Computed values

At the transition-state theory on optB88-vdW//r²SCAN+rVV10 level, the reaction O-H* + Hf(MeCp)2Me(OMe) → O-Hf(MeCp)2(OMe)* + CH4 (Hf(MeCp)2Me(OMe) = methoxo(methyl)bis(methylcyclopentadienyl)hafnium) at a full inhibitor layer of bis(dimethylamino)dimethylsilane (bound by SiMe2(NMe2)2 + H* → SiC4H12N* + C2H7N; 2.1 per nm²), less one molecule per cell, on amorphous SiO2 with 4.1×10¹⁴ OH/cm² (A = 1.45 nm², P = 10 Pa) (remark: not checked against measurements; one patch of a glass that a learned potential made; the reference layer relaxed to a lower form; the slab has a lower form; with estimated vibrations) shows a log10 of the net turnover frequency in s⁻¹ at 150 °C, neglecting competing reactions of -2.7, a log10 of the net turnover frequency in s⁻¹ at 250 °C, neglecting competing reactions of -2.9 and a log10 of the net turnover frequency in s⁻¹ at 350 °C, neglecting competing reactions of -3.0. According to one-shot HSE06 on r²SCAN+rVV10 orbitals and geometries, a free-standing (101) slab of tetragonal (P42/nmc) HfO2 with 5 cation layers (ε_∥ = +1.5% (biaxial), both faces clean, (hkl) in the 3.6 × 3.6 × 5.2 Å setting) (remark: not checked against measurements; it may have no barrier to the lower form; only metastable) has a surface formation energy (mean of both faces, relative to the equally strained crystal) of 1.24 J/m2 and an energy relative to the unstrained bulk monoclinic (P21/c) phase of 519.8 meV per cation. At the scalar-relativistic r²SCAN level, an isolated pair of neutral Ge and W atoms (lowest electronic state found, head-on collision, by centre-of-mass energy) (remark: not checked against measurements) shows a minimum internuclear distance at a collision energy of 300 eV of 0.890 Å, a minimum internuclear distance at a collision energy of 1000 eV of 0.664 Å and a minimum internuclear distance at a collision energy of 3000 eV of 0.4896 Å. According to rev-vdW-DF2, CH3N adsorbed on an aluminum-terminated γ-TiAl(110) slab (remark: this method missed its lab check) has a reaction energy to form it from the gases CH4, NH3 and H2 of -0.09 eV.